Task: estimate the r2SCAN result for the (001) face of CuYSe₂ [Pnma, orthorhombic].
Answer: specific surface energy 0.4 J m-2

Q: What does r2SCAN give for the (210) face of Ca₃PN [Pnma, orthorhombic]?
A: The specific surface energy is 1.1 J m-2.

Q: What does r2SCAN give for the (141) face of Cu₃SeI₂ [Imm2, orthorhombic]?
A: The specific surface energy is 0.2 J m-2.

Task: estimate the r2SCAN result for the (001) surface of MgRhSn2 [C2/m].
Answer: specific surface energy 1.0 J m-2

Q: What does r2SCAN give for the (01-11) face of MoVTi [P3m1, trigonal]?
A: The specific surface energy is 2.4 J m-2.

Task: estimate the r2SCAN result for the (201) face of Pd₆HfNa [P4/mmm, tetragonal].
Answer: specific surface energy 1.4 J m-2

Q: What does r2SCAN give for the (211) face of AlTiAu₂ [Fm-3m, cubic]?
A: The specific surface energy is 1.3 J m-2.

Q: What does r2SCAN give for the (10-10) surface of Nb3Mo2Ge3C [P63/mcm]?
A: The specific surface energy is 1.9 J m-2.

Q: What does r2SCAN give for the (11-20) face of Hf₄Al₄La₅Sr₃O₂₄ [R3, rhombohedral]?
A: The specific surface energy is 1.3 J m-2.

Q: What does r2SCAN+rVV10 give for the (11-23) face of ordered Hg₀.₂₅Cd₀.₇₅Te₂ [R-3, rhombohedral] (remark: perhaps lowered by a distortion)?
A: The specific surface energy is 0.4 J m-2.

Q: What does r2SCAN give for the (11-20) face of TaHfSi [P-62m, hexagonal]?
A: The specific surface energy is 2.5 J m-2.

Q: What does r2SCAN give for the (110) surface of Ba3Sr9Bi4I4Br8 [P4/mmm]?
A: The specific surface energy is 0.5 J m-2.

Q: What does r2SCAN+rVV10 give for the (100) face of VSbO₅ [C2/c, monoclinic]?
A: The specific surface energy is 0.9 J m-2.

Task: estimate the r2SCAN+rVV10 result for the (211) face of Cu₂AgPSe₄ [I-4, tetragonal] (remark: may be polar).
Answer: specific surface energy 0.5 J m-2

Q: What does r2SCAN give for the (001) face of MoNbAs₂S₄ [P-1, triclinic]?
A: The specific surface energy is 0.1 J m-2.

Task: estimate the r2SCAN result for the (001) face of AlFeCo₂ [P4/mmm, tetragonal].
Answer: specific surface energy 2.7 J m-2

Task: estimate the r2SCAN result for the (10-11) face of Ir₃ReY₂ [R-3m, rhombohedral].
Answer: specific surface energy 2.1 J m-2

Task: estimate the r2SCAN result for the (301) face of WNaO₃ [Im-3, cubic].
Answer: specific surface energy 1.2 J m-2

Task: estimate the r2SCAN result for the (21-30) face of Ru₃Ni₁₇La₄ [P-62m, hexagonal].
Answer: specific surface energy 1.9 J m-2

Q: What does r2SCAN+rVV10 give for the (001) face of LaI₂Cl [Cmcm, orthorhombic]?
A: The specific surface energy is 0.1 J m-2.

Q: What does r2SCAN give for the (110) face of ZrSi [I4₁/amd, tetragonal]?
A: The specific surface energy is 1.6 J m-2.

Q: What does r2SCAN give for the (110) surface of Pt3Pb3Bi4 [P4/m]?
A: The specific surface energy is 0.5 J m-2.

Task: estimate the r2SCAN result for the (20-21) surface of CaGe4O9 [P321].
Answer: specific surface energy 1.0 J m-2

Task: estimate the r2SCAN+rVV10 result for the (010) face of AuSb₁₆F₄₇ [P1, triclinic].
Answer: specific surface energy 0.4 J m-2

Q: What does r2SCAN give for the (110) surface of Li2CuAl [F-43m]?
A: The specific surface energy is 1.0 J m-2.

Task: estimate the r2SCAN result for the (110) face of GaHf₄Ge [I422, tetragonal].
Answer: specific surface energy 2.4 J m-2

Q: What does r2SCAN+U+rVV10 give for the (10-1) face of Cr₅Li₄F₃₀ [P-1, triclinic]?
A: The specific surface energy is 0.3 J m-2.

Task: estimate the r2SCAN+rVV10 result for the (001) face of YLa₄ON₄ [I4/m, tetragonal].
Answer: specific surface energy 0.9 J m-2

Q: What does r2SCAN give for the (100) face of CuIrNi₄NbTe₂ [C2/m, monoclinic] (non-spin-polarized)?
A: The specific surface energy is 0.2 J m-2.

Q: What does r2SCAN give for the (210) face of Al₁₂LaSrBaLi₄CsN₁₆ [I-4, tetragonal]?
A: The specific surface energy is 1.3 J m-2.

Q: What does r2SCAN give for the (120) surface of Y2UZrN5H [P1]?
A: The specific surface energy is 1.1 J m-2.

Task: estimate the r2SCAN+rVV10 result for the (20-1) surface of GdIn6GaSe20 [P21].
Answer: specific surface energy 0.1 J m-2